Simulation summary

compound & symmetry & system & functional & remark & result \\
\hline
La-Pd-Cu-Zn compound LaPdCuZn & R3m, rhombohedral & -1.2% (11-20) biaxial strain & r2SCAN+D3(BJ)-ATM+SOC & - & density of states within about 0.2 eV of the Fermi level 0.557 states/eV per atom; mean Fermi velocity 5.171 10⁵ m/s; energy relative to the unstrained cell 2.155 meV/atom; mean in-plane stress, positive in tension -1.554 GPa \\
Ti5Al2 & C2/m & at 6 GPa & r2SCAN & without LO-TO splitting & highest zone-center phonon frequency 351 cm⁻¹ \\
matlockite-type SrFBr & P4/nmm, tetragonal & - & revM06 & - & computed band gap 8.13 eV \\
AcInTe2 & P21/m & - & PBEsol & - & formation energy -1.10 eV per atom \\
cesium silver phosphide Cs₃Ag₃P₂ & R-3m, rhombohedral & - & r2SCAN & - & formation energy -0.42 eV per atom \\
scandium platinum zinc silicide Sc₃PtZn₃Si₂ & P-62m, hexagonal & - & PET-MAD-S 1.6 (machine-learned potential) & - & lowest optical phonon at the zone centre (negative if imaginary) 109.7 cm⁻¹ \\
Cu₂HgSiS₄ & Pc, monoclinic & - & HSE12s & - & computed band gap 2.23 eV \\
Mg2Hg3Zn3Se8 & P3m1 & on the lattice of Mg2Hg3Zn3S8 & r2SCAN & - & mean distance to the nearest neighbour 2.423 Å; mean distance from the Se site to its 4 nearest neighbours 2.456 Å \\
Ga₂AlBSb₄ & P3m1, trigonal & - & r2SCAN+SOC & - & density of states within about 0.2 eV of the Fermi level 0.029 states/eV per atom \\
sodium lutetium ruthenium hydride NaLuRuH₆ & F-43m, cubic & - & r2SCAN+SOC & doubtful & hole mass (harmonic mean over directions) 6.506 m_e \\
indium gallium nitride In₂GaN₃ & P-3m1, trigonal & at a pressure of 20 GPa & PBEsol & without LO-TO splitting & highest zone-center phonon frequency 636 cm⁻¹ \\
sodium tantalum oxide Na₇TaO₆ & R3, rhombohedral & - & r2SCAN+D3(BJ)-ATM & - & lowest optical phonon at the zone centre (negative if imaginary) 76.18 cm⁻¹; mean electronic relative permittivity 3.036; long-wavelength refractive index (mean over directions) 1.742; birefringence (extraordinary less ordinary index) -0.024 \\
hexagonal Fe₃Sn & - & under uniaxial strain of -1% in the [1-100] direction & r2SCAN & without LO-TO splitting & highest zone-center phonon frequency 266 cm⁻¹ \\
Ta2TiMo9 & Immm & - & PBEsol & - & volume 15.6 Å³ per atom \\
Ca₂Si₃GeO₁₀ & P-1, triclinic & - & r2SCAN & without LO-TO splitting & highest zone-center phonon frequency 1008 cm⁻¹ \\
B3AlP3As & Amm2 & - & rSCAN & - & volume 14.3 Å³ per atom \\
TaCu2 & P6/mmm & - & LDA & - & volume 13.0 Å³ per atom \\
SnGe2S6 & C2/c & - & MACE-MPA-0+D3(BJ) (machine-learned potential) & - & lowest optical phonon at the zone centre (negative if imaginary) 50.53 cm⁻¹ \\
InGeO₃ & P-31m, trigonal & - & HSE06 & - & bulk modulus 118 GPa \\
BeAgAuGeS4 & I-4 & - & r2SCAN & - & mean electron effective mass 0.19 electron masses \\
Ru-Ni-Ag-Al compound RuNiAgAl₂ & I4mm, tetragonal & +0.75% (001) biaxial strain & r2SCAN & - & Drude plasma energy (mean over directions) 4.933 eV; Drude plasma energy (in the basal plane) 5.113 eV; Drude plasma energy (along c) 4.551 eV; resistivity times mean free path, ρλ (mean over directions) 12.37 10⁻¹⁶ Ω m²; resistivity times mean free path, ρλ (in the basal plane) 11.07 10⁻¹⁶ Ω m²; resistivity times mean free path, ρλ (along c) 16.15 10⁻¹⁶ Ω m² \\
cesium beryllium arsenide CsBeAs & P6₃/mmc, hexagonal & - & evGW0@r2SCAN & - & computed band gap 1.23 eV \\
LaRu2RhB2 & Cmmm & on the lattice of YRu2RhB2 & r2SCAN & - & density of states within about 0.2 eV of the Fermi level 0.435 states/eV per atom; Drude plasma energy (mean over directions) 4.414 eV; resistivity times mean free path, ρλ (mean over directions) 12.83 10⁻¹⁶ Ω m² \\
Ga-In-Bi compound Ga₃In₂Bi₅ & I-4m2, tetragonal & (100)-plane biaxial strain: +2.4%, cell clamped out of plane & r2SCAN & without LO-TO splitting & highest zone-center phonon frequency 175 cm⁻¹ \\
GaAl₄Sb₂As₃ & R3m, rhombohedral & - & PET-OMat-S (machine-learned potential) & - & elastic constant C44 29.62 GPa; Poisson's ratio (Hill average) 0.254; Vickers hardness (empirical estimate) 4.935 GPa; longitudinal speed of sound in a polycrystal 4.920 km/s; transverse speed of sound in a polycrystal 2.826 km/s; elastic Debye temperature 314.6 K \\
HfZrLiZn & P4mm & - & SCAN+rVV10 & doubtful: it includes the strain energy of another functional's geometry & formation energy 0.04 eV per atom \\
Ca-Ti-Ni compound CaTiNi₂ & P4/mmm, tetragonal & - & r2SCAN & - & formation energy -0.21 eV per atom \\
Ca₃BiBrCl₂ & P4/mmm, tetragonal & - & LDA & - & computed smallest direct gap 1.512 eV \\
ZnAlAsSe & R3m & - & PBEsol on HSE06 bands with spin–orbit coupling & - & electron mobility at 300 K (mean over directions) 1045 cm²/(V s); electron mobility at 300 K (in the basal plane) 989.0 cm²/(V s); electron mobility at 300 K (along c) 1156 cm²/(V s); hole mobility at 300 K (mean over directions) 134.4 cm²/(V s); hole mobility at 300 K (in the basal plane) 174.7 cm²/(V s); hole mobility at 300 K (along c) 53.74 cm²/(V s) \\
silver erbium sulfide AgErS₂ & R-3m, rhombohedral & - & HSE06 & - & largest spin moment on one atom 2.994 μB \\
BaRuP & P4/nmm & - & PBEsol & - & resistivity at 300 K 49.0 μΩ cm \\
Ga₂B₃As₃Sb₂ & Imm2, orthorhombic & - & LDA & - & density of states within about 0.2 eV of the Fermi level 0.057 states/eV per atom \\